Simulation summary

- CaY4Rh5 in P4/mmm: PBEsol density of states within about 0.2 eV of the Fermi energy 0.442 states/eV per atom, shear modulus (VRH average) 37.71 GPa, polycrystalline Young's modulus (Hill) 101.2 GPa, C11 154.1 GPa, C12 90.02 GPa, C13 80.06 GPa
- Pt2GeSi2 in P21/m: PBEsol density of states within about 0.2 eV of the Fermi energy 0.312 states/eV per atom
- Ir2CoPt in R3m: vdW-DF2 density of states within about 0.2 eV of the Fermi energy 1.152 states/eV per atom, mean carrier speed at the Fermi energy 4.131 10⁵ m/s, spin polarization near E_F -17.12 %, highest spin moment of any atom 1.585 Bohr magnetons
- Ti4RhAg in #123, (110) face, 4.2 Å film: r2SCAN+rVV10 density of states within about 0.2 eV of the Fermi energy 1.543 states/eV per atom
- Ca2Ag in #139, (100) face, 5.5 Å film: PBEsol (remark: doubtful) density of states within about 0.2 eV of the Fermi energy 0.917 states/eV per atom
- ScRhCuAl in #216, (110) face, 10.9 Å film: r2SCAN density of states within about 0.2 eV of the Fermi energy 0.568 states/eV per atom
- Co2Ge, (100) film, about 7 Å thick, with Pt for the outermost Co: HISS density of states within about 0.2 eV of the Fermi energy 0.204 states/eV per atom, spin polarization near E_F 44.90 %, highest spin moment of any atom 1.967 Bohr magnetons
- GdZnSn2 in #129: PBEsol density of states within about 0.2 eV of the Fermi energy 0.478 states/eV per atom, spin polarization near E_F -16.76 %, shear modulus (VRH average) 39.38 GPa, polycrystalline Young's modulus (Hill) 98.89 GPa, C11 117.3 GPa, C12 49.86 GPa
- Ba2RhNi2 in #166: PBEsol density of states within about 0.2 eV of the Fermi energy 0.807 states/eV per atom
- RhAl8 in #139, (100) face, 4.2 Å film: r2SCAN+SOC (remark: doubtful) density of states within about 0.2 eV of the Fermi energy 0.493 states/eV per atom
- Pt3Ag2 in #166, (10-11) face, 7.2 Å film: PBEsol density of states within about 0.2 eV of the Fermi energy 1.121 states/eV per atom
- TaRh2 in #63, (010) face, 11.9 Å film: WC density of states within about 0.2 eV of the Fermi energy 0.780 states/eV per atom
- Mg3Pd, (11-20) slab, about 12 Å thick, with Au for the outermost Mg: PBEsol (remark: doubtful) density of states within about 0.2 eV of the Fermi energy 0.366 states/eV per atom
- Ca4Sn2N in I41/amd, (001) surface, 7.2 Å film: LDA (remark: doubtful) density of states within about 0.2 eV of the Fermi energy 0.652 states/eV per atom
- RuIr2Co in #139: vdW-DF2 density of states within about 0.2 eV of the Fermi energy 1.290 states/eV per atom, mean carrier speed at the Fermi energy 4.127 10⁵ m/s
- Sc5Ru4Ga in #123, (110) face, 9.1 Å film: r2SCAN density of states within about 0.2 eV of the Fermi energy 0.751 states/eV per atom